DFT results

Task: estimate the r²SCAN+U result for orthorhombic lithium cobalt arsenate (LiCoAsO4) (#62) (element: Li).
Answer: calculated band gap with all the Li removed 1.82 eV